According to vdW-DF2, atomic O adsorbed on bare WC(0001), ending in W (surface coverage 1.14 /nm²) has a min. d(O–W), adsorbate O to surface W of 2.10 Å. At the r²SCAN level, interstitial hydrogen near the interfaces of a ZrO₂/SiO₂ bilayer dielectric on Si(001) (1.0 Å into the Si from interface 1, the upper (001) face of Si against SiO2, bonded to 2 Si at charge +1, bonded to 1 Zr at charge -1) (remark: one site in one model; shallow levels aren't counted; its depth differs with its charge) shows a charge state of lowest formation energy over the whole Si band gap of -1 e. According to r2SCAN+rVV10, bis(ethylcyclopentadienyl)ruthenium adsorbed on a full inhibitor layer of methanethiol (bound by MeSH → CH3S* + ½ H2; 6.3 per nm²), less one molecule per cell, on clean Ru(0001) surface (surface cell area 1.57 nm²) (remark: not checked against measurements) has an E_ads of the molecule (negative = bound) of -0.83 eV. According to BEEF-vdW on rev-vdW-DF2 geometries, an ordered monolayer of the alkyne C12H5F17 (R-C≡CH → RCC* + ½ H2, R = 1H,1H,2H,2H-perfluorodecyl) on bare W(110) (3.54 molecules per nm², 1 per cell) (remark: this kind of calculation missed its lab check; such changes were mostly too negative) has a work function shift ΔΦ on coating of 0.69 eV.